Calculated properties

r2SCAN+D4 predicts that Sb substituting for Se (site 1 of 4) in In3GaSe4 (P-6m2) (1 in 24) has an energy of substitution of 1.64 eV.

DFT (r2SCAN) predicts that a substitutional tin impurity at the indium site (SnIn) in tetragonal intermetallic PdZnIn4 (No. 123) (1 of 16 replaced) has an energy of substitution of 0.19 eV.

DFT (r2SCAN) gives a substitutional cadmium impurity at the magnesium site (CdMg) in tetragonal intermetallic Mg2YPt9 (No. 123) (1 of 4 replaced) an energy of substitution of 1.55 eV.

SevenNet-l3i5 (machine-learned potential) gives a substitutional antimony impurity at the tantalum site (SbTa) (site 1 of 2) in 4Hb-tantalum disulfide (1 of 12 replaced) (remark: doubtful: it includes the strain energy of another functional's geometry) an energy of substitution of 3.49 eV.

hybrid DFT (HSE06) predicts that Ag substituting for Ni (site 1 of 2) in Hf2ZrNi2Si3 (C2/m) (1 in 12) has an energy of substitution of 2.02 eV.

DFT (r2SCAN) gives a substitutional sulfur impurity at the bromine site (SBr) (site 2 of 2) in orthorhombic francium gold bromide Fr5AuBr4 (No. 69) (1 of 12 replaced) an energy of substitution of 3.08 eV.

SCAN+rVV10 predicts that a substitutional tin impurity at the titanium site (SnTi) (site 4 of 4) in orthorhombic hafnium zirconium titanium nitride HfZr2Ti5N4 (No. 25) (1 of 15 replaced) (remark: doubtful: it includes the strain energy of another functional's geometry) has an energy of substitution of 3.48 eV.

hybrid DFT (HSE06) predicts that a substitutional antimony impurity at the tin site (SbSn) (site 1 of 4) in orthorhombic intermetallic Ba2Ga3Sn5 (No. 21) (1 of 15 replaced) has an energy of substitution of -0.27 eV.

optB88-vdW predicts that a substitutional palladium impurity at the niobium site (PdNb) (3-fold site) in hexagonal perovskite Ba5Nb4O15 (1 of 4 replaced) (remark: doubtful: it includes the strain energy of another functional's geometry) has an energy of substitution of 10.24 eV.

HSE06+D3(BJ) predicts that a substitutional arsenic impurity at the selenium site (AsSe) in tetradymite-type Sb2SeTe2 (1 of 13 replaced) has an energy of substitution of 0.96 eV.

hybrid DFT (HSE06) predicts that a substitutional manganese impurity at the copper site (MnCu) in tetragonal intermetallic Ta4CuGa (No. 97) (1 of 4 replaced) has an energy of substitution of 1.69 eV.

MACE-MPA-0 (machine-learned potential) predicts that a substitutional antimony impurity at the selenium site (SbSe) (site 2 of 2) in 4Hb-tantalum diselenide (No. 194) (1 of 32 replaced) (remark: doubtful: it includes the strain energy of another functional's geometry) has an energy of substitution of 1.77 eV.

DFT (r2SCAN) gives a substitutional bromine impurity at the sulfur site (BrS) (site 3 of 3) in monoclinic Cd6S5Se (No. 10) (1 of 10 replaced) an energy of substitution of -0.11 eV.

MS1 gives Hg substituting for Ag in AgCNS (Pnnm) (1 in 8) (remark: doubtful: it includes the strain energy of another functional's geometry) an energy of substitution of 1.09 eV.

DFT (PBEsol) predicts that a substitutional calcium impurity at the zinc site (CaZn) in rhombohedral InGaZnO4 (IGZO) (No. 160) (1 of 4 replaced) has an energy of substitution of -2.78 eV.

DFT (PBEsol) gives a substitutional magnesium impurity at the scandium site (MgSc) in tetragonal cesium scandium chloride Cs2ScCl5 (No. 123) (1 of 4 replaced) an energy of substitution of 3.91 eV.

hybrid DFT (HSE06) gives a substitutional iodine impurity at the selenium site (ISe) in trigonal francium gold selenide FrAu3Se2 (No. 164) (1 of 12 replaced) (remark: doubtful: it includes the strain energy of another functional's geometry) an energy of substitution of 1.54 eV.

DFT (PBEsol) predicts that a substitutional copper impurity at the rhodium site (CuRh) in orthorhombic intermetallic MgZrRh (No. 62) (1 of 8 replaced) has an energy of substitution of 1.34 eV.

r2SCAN+rVV10 predicts that Pd substituting for Al (next to 6 Al and 6 Co) in Co2Al5 (P63/mmc) (1 in 20) has an energy of substitution of 0.41 eV.

PBEsol+D3 gives Br substituting for Te in CuInSTe (Cc) (1 in 8) (remark: doubtful: it includes the strain energy of another functional's geometry) an energy of substitution of 0.12 eV.

DFT-LDA predicts that a substitutional arsenic impurity at the sulfur site (AsS) (site 1 of 2) in trigonal PtS2SnTe2 (No. 156) (1 of 8 replaced) (remark: doubtful: it includes the strain energy of another functional's geometry) has an energy of substitution of 0.75 eV.

DFT (PBEsol) gives a substitutional tin impurity at the zinc site (SnZn) in tetragonal intermetallic Sc3Cu2Zn (No. 123) (1 of 4 replaced) an energy of substitution of -0.75 eV.

r2SCAN+rVV10 predicts that Br substituting for Se (site 2 of 3) in ZnIn2SSe3 (P1) (1 in 15) (remark: doubtful: it includes the strain energy of another functional's geometry) has an energy of substitution of 0.88 eV.

DFT (r2SCAN) predicts that a substitutional palladium impurity at the silicon site (PdSi) (site 3 of 3) in orthorhombic BaSi2 (barium disilicide) (No. 62) (1 of 16 replaced) has an energy of substitution of 0.89 eV.